{"compound": "MoTeS on PdSe2", "method": "HSE06 with r²SCAN's spin-orbit shift", "computed energy gap of the bottom layer [eV]": 2.25, "computed energy gap of the top layer [eV]": 1.49}
{"compound": "ZrSSe on HfSe2", "method": "HSE06 with r²SCAN's spin-orbit shift", "computed energy gap of the bottom layer [eV]": 1.13, "computed energy gap of the top layer [eV]": 1.38}
{"compound": "monolayer yttrium oxyiodide stacked on monolayer CdPSe₃", "method": "HSE06 with r²SCAN's spin-orbit shift", "computed energy gap of the bottom layer [eV]": 2.37, "computed energy gap of the top layer [eV]": 4.44}
{"compound": "monolayer gallium germanium telluride stacked on monolayer tungsten ditelluride", "method": "HSE06 with r²SCAN's spin-orbit shift", "computed energy gap of the bottom layer [eV]": 1.14, "computed energy gap of the top layer [eV]": 1.58}